orthorhombic tridymite (SiO2) [C2221], +1.2% uniaxial strain along [100]
functional: Tersoff (force field)
energy difference ΔE with respect to the unstrained lattice: 0.512 meV per atom
stress along the uniaxial loading direction (positive for tension): 0.870 GPa

Pb5CdTe6 [C2/m], +2% [100] uniaxial strain, lateral dimensions fixed
functional: DFT-PBEsol
energy difference ΔE with respect to the unstrained lattice: 2.883 meV per atom
stress along the uniaxial loading direction (positive for tension): 1.417 GPa

ordered Sn0.2Si0.3Ge0.5 [I-4m2], -1.6% [110] uniaxial strain
functional: DFT-PBEsol
energy difference ΔE with respect to the unstrained lattice: 1.677 meV per atom
stress along the uniaxial loading direction (positive for tension): -1.313 GPa

MgTiGeO5 [Amm2], biaxially strained by +2.4% in the (010) plane
functional: SevenNet-l3i5 (machine-learned potential)
energy difference ΔE with respect to the unstrained lattice: 7.793 meV per atom
average in-plane stress (tensile positive): 4.262 GPa

SnPtSe4, sheet, -2% biaxial strain in its plane
functional: DFT-PBEsol
energy difference ΔE with respect to the unstrained lattice: 9.226 meV per atom
mean in-plane 2D stress (positive = tensile): -1.858 N/m

ordered W0.5Mo0.5O3, two-dimensional crystal, strained +0.8% along both in-plane axes
functional: PET-MAD-S 1.6 (machine-learned potential)
energy difference ΔE with respect to the unstrained lattice: 1.331 meV per atom
mean in-plane 2D stress (positive = tensile): 1.470 N/m

FeCo5Pt6 [Cmmm], -1.5% biaxial strain in the (001) plane
functional: MACE-MPA-0 (machine-learned potential)
energy difference ΔE with respect to the unstrained lattice: 8.393 meV per atom
average in-plane stress (tensile positive): -6.735 GPa

BiFe2AlO6 [R3], biaxially strained by -2.4% in the (0001) plane
functional: PET-OMat-S (machine-learned potential)
energy difference ΔE with respect to the unstrained lattice: 13.76 meV per atom
average in-plane stress (tensile positive): -8.128 GPa